Interstitial Zn in Ni8Pd3As4 in Fm-3m was studied in r²SCAN (remark: with the framework broken), where its binding energy of a single interstitial Zn atom equals -2.13 eV.
A Zn interstitial in MnCuAs (copper manganese arsenide) in Pnma was studied in r²SCAN (remark: may include the filling of a band, for that concentration alone, with the framework broken), where its binding energy of a single interstitial Zn atom equals -2.66 eV.
Interstitial Zn in In4As3P in Pmm2 was studied in r2SCAN+rVV10 (remark: may include the filling of a band), where its binding energy of a single interstitial Zn atom equals -2.21 eV and its single-Zn insertion potential equals -1.11 V.
Within r²SCAN, a Zn interstitial in NaCl-type cadmium sulphide (remark: sensitive to the k-mesh, may include the filling of a band) is found to have a binding energy of a single interstitial Zn atom of -1.11 eV and a single-Zn insertion potential of -0.55 V.
Within r2SCAN+rVV10, interstitial Zn in ordered ZnTe0.25Se0.75 in R3m is found to have a binding energy of a single interstitial Zn atom of -2.55 eV, a single-Zn insertion potential of -1.28 V, a V(host + one Zn atom) − V(host) of 17.4 Å^3 and a M_tot(host cell + one Zn atom) − M_tot(host cell) of 0.00 μ_B.
A Zn interstitial in G-lanthanum disilicate in P2_1/c was studied in r²SCAN, where its binding energy of a single interstitial Zn atom equals -2.15 eV, its single-Zn insertion potential equals -1.07 V, its V(host + one Zn atom) − V(host) equals 12.6 Å^3 and its M_tot(host cell + one Zn atom) − M_tot(host cell) equals 0.00 μ_B.
A Zn interstitial in Zr4N5 in C2/m was studied in r²SCAN (remark: with one Zr atom pushed out of its site, with the framework broken), where its binding energy of a single interstitial Zn atom equals -1.22 eV.
Within r²SCAN, a Zn interstitial in In2Sc4O9 in P-3c1 is found to have a binding energy of a single interstitial Zn atom of -4.90 eV, a single-Zn insertion potential of -2.45 V, a V(host + one Zn atom) − V(host) of 15.8 Å^3 and a M_tot(host cell + one Zn atom) − M_tot(host cell) of 0.00 μ_B.